First-principles data

Formula  Case  Functional  Remark  Quadrupole coupling C_Q of ¹⁷O [MHz]
underdense amorphous InGaZnO₄ of density 5.24 g/cm³  O atom (bonded to 2 In and 1 Ga at 1.89 to 2.10 Å), melt-quench model no. 3, without defects  r2SCAN with semicore states  such values missed their lab check; a learned potential made the glass  5.40